[DFT-LDA] Hf4SSe5Te2 in P3m1: N(E) within ~0.4 eV of EF = 0.230 states/eV per atom
[r2SCAN+SOC] Au2Sb in P63/mmc, (11-20) face, 4.2 Å film (remark: doubtful): vacuum work function = 4.81 eV
[GGA-PBEsol] AlIn3N8Sc4 in R3m, neutral Sc monovacancy (site 2 of 4), 48-atom cell (remark: doubtful: the moment doesn't fit the electron count, so bands are partly filled on this k-mesh): calculated largest gap near EF = 1.473 eV, calculated energy gap between occupied and unoccupied states = 0.000 eV
[HSE06+D3] Mo2SSeTe2 in C2/m, sheet, 1 layer: calculated direct band gap = 1.894 eV
[r2SCAN meta-GGA] Ge2Ni2Pd4Si in Amm2: a-axis lattice constant = 3.516 Å, length of lattice vector b = 10.87 Å, lattice constant c = 6.417 Å
[r2SCAN+D3(BJ)-ATM] Ag2SiTe3 in Cc, (010) face, 13.3 Å film: ionization energy = 5.45 eV
[GGA-PBEsol] Ca2RaSb2 in P-3m1, (11-20) face, 10.3 Å film: γ_surf = 0.60 J/m²
[HSE06 hybrid DFT] Mo3Si4Ti2 in P21/c: N(E) within ~0.4 eV of EF = 0.492 states/eV per atom
[HSE06 hybrid DFT] Co2RbSe2 in I4/mmm, (101) face, 11.0 Å film: highest spin magnetic moment among all atomic sites = 2.300 μB
[SOGGA] Cu3S4Sb in Pmn21, Ge-on-S substitution (site 3 of 3), 1 in 16: N(E) within ~0.4 eV of EF = 0.376 states/eV per atom
[HSE06 hybrid DFT] Cu4Pt in I4/m: calculated band gap = 0.00 eV
[r2SCAN meta-GGA] Ga12Sc3Zr in P4/mmm, neutral Sc monovacancy (site 1 of 2), 32-atom cell: average displacement of first-nearest-neighbor atoms away from the defect site = -0.079 Å, largest displacement of a host atom = 0.121 Å